VW (Pm-3m), vanadium-site zirconium (Zr<sub>V</sub>), 1 in 16
functional: r²SCAN+SOC
N(E) within ~0.4 eV of E<sub>F</sub>: 0.915 states/eV per atom

B2 IrAl (Pm-3m), aluminum-site chromium (CrAl), 1 in 16
functional: GGA-PBEsol
N(E) within ~0.4 eV of E<sub>F</sub>: 0.328 states/eV per atom
spin polarization near E<sub>F</sub>: 26.25 %
cell spin magnetic moment: 3.706 μB
largest single-site spin moment (m<sub>max</sub>): 2.833 μB

Ti10ZnSb5 (C2), neutral Ti-on-Sb antisite (next to 10 Ti), 32-atom cell
functional: HSE06 hybrid DFT
remark: doubtful: the average over energy may be far from the value at the Fermi level itself, and can even change the other way
N(E) within ~0.4 eV of E<sub>F</sub>: 0.566 states/eV per atom

ScNi<sub>5</sub> (P6/mmm), nickel-site aluminum (AlNi) (6-fold site), 10% Al
functional: DFT-LDA
N(E) within ~0.4 eV of E<sub>F</sub>: 0.971 states/eV per atom
largest single-site spin moment (m<sub>max</sub>): 0.000 μB

Ag<sub>5</sub>Pb<sub>2</sub>O<sub>6</sub> (P-31m)
functional: r2SCAN meta-GGA
N(E) within ~0.4 eV of E<sub>F</sub>: 0.104 states/eV per atom

V<sub>2</sub>W<sub>2</sub>B<sub>3</sub>C (Cm)
functional: rMS-RPBEl
N(E) within ~0.4 eV of E<sub>F</sub>: 0.453 states/eV per atom

SrAg<sub>3</sub>Ga<sub>2</sub> (P6/mmm), neutral strontium-site vacancy (VSr), 36-atom cell
functional: r²SCAN+D4
N(E) within ~0.4 eV of E<sub>F</sub>: 0.399 states/eV per atom

CrNi<sub>6</sub>Sn (P4/mmm), chromium-site niobium (NbCr), 1 in 4
functional: r2SCAN meta-GGA
N(E) within ~0.4 eV of E<sub>F</sub>: 0.914 states/eV per atom
spin polarization near E<sub>F</sub>: 31.45 %
cell spin magnetic moment: 7.441 μB
largest single-site spin moment (m<sub>max</sub>): 2.614 μB

TiTa<sub>2</sub>Si<sub>2</sub> (P4/mbm), silicon-site aluminum (AlSi), 1 in 12
functional: HSE06 hybrid DFT
N(E) within ~0.4 eV of E<sub>F</sub>: 0.215 states/eV per atom

CaIn<sub>5</sub>O<sub>8</sub> (F-43m), indium-site zinc (ZnIn) (4-fold site), 1 in 20
functional: HSE06 hybrid DFT
remark: doubtful: the k-mesh, or the interpolation on it, may be too coarse
N(E) within ~0.4 eV of E<sub>F</sub>: 0.075 states/eV per atom

SrAu<sub>6</sub>Ga<sub>2</sub> (C2/m)
functional: r²SCAN+SOC
N(E) within ~0.4 eV of E<sub>F</sub>: 0.337 states/eV per atom

NbSnS<sub>3</sub>Se (P3m1), tin-site antimony (SbSn) (next to 6 S), 1 in 6
functional: r²SCAN+D3(BJ)
N(E) within ~0.4 eV of E<sub>F</sub>: 0.394 states/eV per atom

Sn<sub>3</sub>GeSi<sub>12</sub> (Cm)
functional: HSE06 hybrid DFT
N(E) within ~0.4 eV of E<sub>F</sub>: 0.059 states/eV per atom

modified-fluorite RuO<sub>2</sub>
functional: WC
N(E) within ~0.4 eV of E<sub>F</sub>: 0.544 states/eV per atom

Sc<sub>6</sub>O (P-31m)
functional: HSE06 hybrid DFT
N(E) within ~0.4 eV of E<sub>F</sub>: 1.067 states/eV per atom

Mg<sub>2</sub>Co<sub>3</sub>Ga (R-3m), neutral cobalt-site vacancy (VCo), 24-atom cell
functional: r2SCAN meta-GGA
N(E) within ~0.4 eV of E<sub>F</sub>: 0.470 states/eV per atom
spin polarization near E<sub>F</sub>: -30.93 %
cell spin magnetic moment: 15.86 μB
largest single-site spin moment (m<sub>max</sub>): 1.735 μB

Ti<sub>2</sub>Al<sub>5</sub> (P-1), neutral antisite aluminum on the titanium sublattice (AlTi), 28-atom cell
functional: BEEF-vdW
N(E) within ~0.4 eV of E<sub>F</sub>: 0.591 states/eV per atom

Ti<sub>4</sub>As<sub>3</sub> (I-43d), titanium-site vanadium, 1 in 16
functional: SOGGA11
N(E) within ~0.4 eV of E<sub>F</sub>: 0.900 states/eV per atom

Y<sub>2</sub>BiO<sub>2</sub> (I4/mmm), bismuth-site gallium (GaBi), 1 in 5
functional: r2SCAN meta-GGA
N(E) within ~0.4 eV of E<sub>F</sub>: 0.235 states/eV per atom

TiTaNb (P3m1), titanium-site tungsten (WTi), 1 in 9
functional: GAM
N(E) within ~0.4 eV of E<sub>F</sub>: 1.537 states/eV per atom

CoNi2Sn4 (R-3m), Al substituting for Ni, 25% Al
functional: WC
N(E) within ~0.4 eV of E<sub>F</sub>: 0.558 states/eV per atom

Ta<sub>8</sub>Mo (I4/mmm), neutral interstitial carbon (C<sub>i</sub>), 27-atom cell
functional: HSE06 hybrid DFT
remark: doubtful
N(E) within ~0.4 eV of E<sub>F</sub>: 0.861 states/eV per atom

NbMo<sub>2</sub>SSe<sub>5</sub> (Cm)
functional: DFT-LDA
N(E) within ~0.4 eV of E<sub>F</sub>: 0.385 states/eV per atom

Ni<sub>3</sub>Si (Pm-3m)
functional: rev-vdW-DF2
N(E) within ~0.4 eV of E<sub>F</sub>: 0.635 states/eV per atom

Hf2ZrN2 (R3m)
functional: v2-sregTM
N(E) within ~0.4 eV of E<sub>F</sub>: 0.393 states/eV per atom

La2Pt4Al3Sn (P-4m2)
functional: HSE06 hybrid DFT
N(E) within ~0.4 eV of E<sub>F</sub>: 0.461 states/eV per atom

HfTi<sub>4</sub>Te<sub>10</sub> (P-3m1), neutral titanium-site vacancy (VTi) (site 1 of 2), 45-atom cell
functional: optB88-vdW
N(E) within ~0.4 eV of E<sub>F</sub>: 0.542 states/eV per atom

PtCoRh4Al6 (Amm2)
functional: HISS
N(E) within ~0.4 eV of E<sub>F</sub>: 0.208 states/eV per atom

Hf3Zr2N4 (C2/m), C substituting for N (next to 5 Hf and 1 Zr), 8.33% C
functional: GGA-PBEsol
N(E) within ~0.4 eV of E<sub>F</sub>: 0.381 states/eV per atom

La<sub>2</sub>Ag<sub>3</sub>InAl<sub>4</sub> (P-4m2), neutral silver-site vacancy (VAg) (5-fold site), 30-atom cell
functional: r2SCAN meta-GGA
N(E) within ~0.4 eV of E<sub>F</sub>: 0.463 states/eV per atom

D019 Fe<sub>3</sub>Ge, iron-site nickel (NiFe), 16.7% Ni
functional: MS0
N(E) within ~0.4 eV of E<sub>F</sub>: 0.545 states/eV per atom
spin polarization near E<sub>F</sub>: -8.86 %
cell spin magnetic moment: 12.46 μB
largest single-site spin moment (m<sub>max</sub>): 2.578 μB

HfCo<sub>6</sub>Ge<sub>4</sub>Si<sub>2</sub> (P312), germanium-site zinc (ZnGe) (site 1 of 3), 1 in 12
functional: OFR2
remark: doubtful: the cells may differ in a second way, such as a distortion that only some of them made, so their differences needn't come from the stated change
N(E) within ~0.4 eV of E<sub>F</sub>: 0.579 states/eV per atom